formula & space group & system & functional & remark & γ_surf [J/m²] \\
\hline
ZrNi4P2 & P42/mnm & (001) surface, 8.9 Å film & PBEsol & - & 2.3 \\
Ag2SrSbAs & No. 129 & (100) surface, slab thickness = 4.6 Å & PBEsol & - & 0.6 \\
FeHfP & No. 62 & (100) surface, slab thickness = 15.5 Å & r2SCAN & - & 2.5 \\
TaPd & P4/nmm & (110) surface, 7.0 Å film & MACE-MPA-0 (machine-learned potential) & - & 1.9 \\
ZnAu2Y3 & No. 123 & (110) surface, slab thickness = 12.6 Å & HSEsol & doubtful: it includes the strain energy of another functional's geometry & 1.2 \\
Bi2Pd4Ca & No. 136 & (100) surface, slab thickness = 8.0 Å & HSE06 & doubtful: it includes the strain energy of another functional's geometry & 0.8 \\
MoWSi2 & No. 99 & (110) surface, slab thickness = 6.7 Å & PET-OMat-S (machine-learned potential) & - & 2.2 \\
NiSn2 & Pnma & (100) surface, 10.1 Å film & LDA & doubtful: it includes the strain energy of another functional's geometry & 1.0 \\